Computed values

Nb3Mo5 (space group Im-3m), Ti substituting for Nb, 1 in 12 | PBEsol | substitution energy: -0.1 eV
LuLaO2 (space group R-3m) | HSEsol | average DOS within approximately ±0.4 eV of the Fermi level: 0.161 states/eV per atom
Sc3GeS2(001) slab (space group Immm), slab thickness = 5.6 Å | HSE06 | average DOS within approximately ±0.2 eV of the Fermi level: 0.404 states/eV per atom
CaSrGe(10-10) slab (space group P-62m), slab thickness = 6.9 Å | AM05 | vacuum work function: 1.2 eV
CuV3(010) slab (space group Cmmm), slab thickness = 9.7 Å | vdW-DF-C09 (remark: doubtful: it includes the strain energy of another functional's geometry) | specific surface energy: 2.9 J m⁻²
Co2C (space group Pnnm) | PBEsol | average DOS within approximately ±0.4 eV of the Fermi level: 1.028 states/eV per atom | arithmetic mean of the Voigt and Reuss shear moduli: 119.1 GPa | Hill Young's modulus E_H: 314.2 GPa | VRH Poisson's ratio: 0.319 | v_L (polycrystal): 7.396 km s⁻¹ | v_t (polycrystal): 3.815 km s⁻¹
InTa4(100) slab (space group C2/m), slab thickness = 20.3 Å | MVS | vacuum work function: 4.2 eV
Mn2FePtPd8 (space group Cm) | r2SCAN | average DOS within approximately ±0.4 eV of the Fermi level: 0.677 states/eV per atom | near-E_F spin polarization: -23.43 % | maximum atom-resolved spin moment: 4.226 Bohr magnetons
TaHf4SSe9 (space group P1), neutral missing selenium atom (site 8 of 9), simulation box of 30 atoms | r2SCAN+D3(BJ) | average outward relaxation of the first-neighbor shell around the defect: 0.413 angstrom | largest displacement magnitude among host-lattice atoms: 0.512 angstrom
TiNb2SiC4 (space group P3m1), bismuth-on-niobium substitution (site 2 of 2), 1 of 8 replaced | PET-MAD-S 1.6 (machine-learned potential) | substitution energy: 3.9 eV
Al6Fe (space group Cmcm), arsenic-on-iron substitution, 1 of 4 replaced | r2SCAN-L | average DOS within approximately ±0.4 eV of the Fermi level: 0.408 states/eV per atom
MnScAsO (space group P4/nmm), neutral scandium self-interstitial, 32-site supercell, all Δμ = 0 relative to the elemental phases | LDA (remark: doubtful: it includes the strain energy of another functional's geometry) | ΔE_f: 0.2 eV
Li2RbSbBr6 (space group R-3), tin-on-antimony substitution, 1 of 4 replaced | r2SCAN | total spin moment per cell: 1 Bohr magnetons | maximum atom-resolved spin moment: 0.273 Bohr magnetons
Pt8Mn (space group I4/mmm), neutral missing platinum atom (next to 2 Mn and 10 Pt), simulation box of 27 atoms | PBEsol | average DOS within approximately ±0.4 eV of the Fermi level: 1.117 states/eV per atom | near-E_F spin polarization: 25.25 % | total spin moment per cell: 11.66 Bohr magnetons | maximum atom-resolved spin moment: 3.617 Bohr magnetons
Co2ZrBSi (space group I4mm) | HISS | average DOS within approximately ±0.4 eV of the Fermi level: 0.247 states/eV per atom
GaMnGe(001) slab (space group I4/mmm), slab thickness = 23.0 Å | PBEsol | average distance from each atom to its closest neighbor: 2.520 angstrom | slab thickness between the outermost nuclei: 21.07 angstrom | shortest interatomic distance: 2.476 angstrom
BaZnOS (space group Pca21), (100) surface, 15.6 Å film | vdW-DF3-opt1 | valence band maximum below the vacuum level: 4.5 eV
Rh3IrCa2 (space group R-3m), neutral missing iridium atom, simulation box of 24 atoms | r2SCAN | average outward relaxation of the first-neighbor shell around the defect: 0.046 angstrom | largest displacement magnitude among host-lattice atoms: 0.087 angstrom
Al8CoHf2 (space group P4/mmm), titanium-on-hafnium substitution, 1 of 8 replaced | HSE06 | average DOS within approximately ±0.4 eV of the Fermi level: 0.310 states/eV per atom
Hf4FeGa (space group P4/mcc) | PBEsol | elastic stiffness c33: 133.5 GPa | elastic stiffness c44: 38.85 GPa | VRH Poisson's ratio: 0.346 | v_L (polycrystal): 3.643 km s⁻¹ | v_t (polycrystal): 1.769 km s⁻¹ | Θ_D (elastic): 223.8 K
Pd3Pt(11-20) slab (space group P-6m2), slab thickness = 8.2 Å | r2SCAN | specific surface energy: 1.9 J m⁻²
Pt5Co(101) slab (space group P4/mmm), slab thickness = 10.6 Å | SOGGA | vacuum work function: 5.2 eV
Nb3C (space group Pmmn) | r2SCAN | lattice constant a: 4.621 angstrom | b: 8.725 angstrom | c-axis length: 3.032 angstrom | mass per unit volume: 7.899 g/cm3 | average distance from each atom to its closest neighbor: 2.171 angstrom | Nb–neighbour distance averaged over the 2 closest atoms: 2.194 angstrom
NiNb (space group P4/mmm) | r2SCAN | lattice constant a: 2.715 angstrom | c-axis length: 3.805 angstrom | mass per unit volume: 8.976 g/cm3 | average distance from each atom to its closest neighbor: 2.703 angstrom | shortest interatomic distance: 2.703 angstrom
cubic BaF2 (space group Fm-3m), calcium-on-barium substitution, 1 of 8 replaced | WC (remark: doubtful: it includes the strain energy of another functional's geometry) | substitution energy: 0.4 eV
Sn5GeSi5C (space group Cm) | r2SCAN | ΔH_f: 0.3 eV atom⁻¹
PdTlF3 (space group Pm-3m), neutral fluorine self-interstitial, simulation box of 40 atoms | LDA | average DOS within approximately ±0.4 eV of the Fermi level: 0.304 states/eV per atom
Al7Ni4Co3 (space group Pm), neutral missing aluminum atom (site 1 of 7), 28-site supercell, all Δμ = 0 relative to the elemental phases | LDA (remark: doubtful: it includes the strain energy of another functional's geometry) | ΔE_f: 3.4 eV
Ba4Hf3S10 (space group I4/mmm), In substituting for Hf (site 2 of 2), 1 in 6 | PBEsol (remark: doubtful) | total spin moment per cell: 0.490 Bohr magnetons | maximum atom-resolved spin moment: 0.039 Bohr magnetons
CdSe(100) slab (space group Pmmn), slab thickness = 10.8 Å | HSE06 | computed smallest direct gap: 2.148 eV; vs experimental value: bulk CdSe (P63mc): band gap 1.8 eV (0 K)
ZrLaGe (space group P4/nmm), neutral missing lanthanum atom, 24-site supercell, all Δμ = 0 relative to the elemental phases | r2SCAN+SOC (remark: doubtful: it includes the strain energy of another functional's geometry) | ΔE_f: 2.9 eV
IrTi2 (space group I4/mmm), neutral missing titanium atom, 27-atom cell, Ir-rich growth conditions | LDA (remark: doubtful: it includes the strain energy of another functional's geometry) | ΔE_f: 3.2 eV